Crystal	Space group	Functional	Volume [Å³/atom]
Cs13Fe2O5	P321	PBEsol	63.9